When trigonal Th₂AsON in P3m1 is calculated with MPB, on r2SCAN with the gap of HSE06, the minimum center-to-center spacing of two waveguides at a wavelength of 1550 nm is 1246 nm.
When PbPr2S4 in I-42d is calculated with r2SCAN+rVV10 (remark: 4f moments left out), the net magnetization is 0.00 Bohr magnetons per atom.
We ran DD-r2SCANH with spin-orbit coupling on CuBCl4 in P-42c and found that its computed E_gap is 6.96 eV.
We ran DFT-r2SCAN on triclinic ordered Hf₀.₈₇₅Zr₀.₁₂₅O₂ in P1 and found that its ρ is 9.90 g/cc, its energy relative to competing phases is 20 meV per atom and its cohesion energy is 7.76 eV/atom.
We ran r2SCAN+U on monoclinic CaFe₃Si₄O₁₂ in C2 and found that its V/N is 11.2 Å3/atom.
When Cu3TaTe4 in P-43m is calculated with DFT-r2SCAN, the V/N is 26.5 Å3/atom.
We ran phonons alone in r2SCAN, at 300 K on tetragonal Mo₅As₄ in I4/m and found that its electron MFP at 300 K (r²SCAN, incl. SOC correction if any) is 4.6 nm and its ρph(300 K) is 46.03 μΩ·cm.
When tetragonal CuHg₂AlTe₄ in I-4 (temperature: 600, bands: hse06, carriers: electrons, doping: 19) is calculated with strained cells' levels (r2SCAN, without spin-orbit coupling), the conduction-band deformation potential is 6.2 eV.
We ran DFT-r2SCAN on triclinic ordered K₀.₆₂₅Na₀.₃₇₅Ta₀.₆₂₅Nb₀.₃₇₅O₃ in P1 and found that its ρ is 6.02 g/cc, its energy relative to competing phases is 12 meV per atom and its cohesion energy is 6.22 eV/atom.
When tetragonal DyAuTl₂ in I4/mmm is calculated with DFT-r2SCAN, the shear modulus of elasticity is 21 GPa and the modulus of elasticity in tension is 56 GPa.
When tetragonal VSCl in I-4m2 is calculated with DFT-r2SCAN, the largest local moment is 1.73 Bohr magnetons, the magnetisation μ0M is 0.38 T and the energetic preference for ferromagnetism over the lowest-lying alternative ordering is 28 meV per magnetic atom.
We ran DFT-r2SCAN on trigonal CoCuAl₃ in P3m1 and found that its shear modulus of elasticity is 94 GPa and its modulus of elasticity in tension is 230 GPa.
When clinopyroxene ZnSiO3 in C2/c is calculated with ensemble Monte Carlo (on r2SCAN's valleys corrected by HSE06), the MC-simulated electron mobility μn along the applied field is 86 cm²/(V s), the ensemble-averaged electron energy at a field strength of 300 kV/cm is 0.083 eV, the average electron velocity over the first 50 nm at 300 kV/cm is 1.331 10⁷ cm/s and the electron vd (300 kV/cm) is 1.37 10⁷ cm/s.
We ran Boltzmann equation in r2SCAN on rhombohedral Ag₆IrF₁₂ in R-3 and found that its mode-averaged phonon linewidth normalized by frequency at 300 K with the r2SCAN meta-GGA is 13.7 %.
When rhombohedral HfTaC₂ in R-3m is calculated with the Boltzmann equation for a metal (r2SCAN, scaled by Ziman's formula, with PBEsol's spin-orbit correction), the phonon-limited resistivity at 77 K from the Ziman formula (r2SCAN, including any spin-orbit correction) is 2.15 μΩ·cm.
We ran HSE06 with spin-orbit coupling where it matters, over all directions on tetragonal AgInSnSe₄ in I-4 and found that its conduction-band effective mass is 0.16 m0.